{"formula": "monoclinic (P21/c) ZrO2 with Ni on 3.12% of the cation sites and compensating vacancies on 1.56% of the O sites", "case": "stress-free, one quasi-random Zr31NiO63 cell", "xc": "r²SCAN+rVV10", "Born effective charge Z* of Ni (average) [e]": 2.26, "Born effective charge Z* of Zr (average) [e]": 5.27, "Born effective charge Z* of O (average) [e]": -2.63}